Calculated properties

When Mg4Pd5Sb4 (R3m) is calculated with r²SCAN, the number of electrons in occupied 4d states per Pd atom is 9.5, the palladium 4d band centre (filled states only, Fermi level at zero) is -3.47 eV, the number of electrons in occupied 5s states per Sb atom is 1.7, the antimony 5s band centre (filled states only, Fermi level at zero) is -9.77 eV, the number of electrons in occupied 5p states per Sb atom is 3.9 and the antimony 5p band centre (filled states only, Fermi level at zero) is -3.38 eV.
When LaYCu2Bi4 (P4mm) is calculated with r2SCAN+rVV10, the density ρ is 9.76 g/cm3.